orthorhombic PbRb2O3 [Pnma, No. 62] / r2SCAN / formation energy from the elements -1.35 eV/atom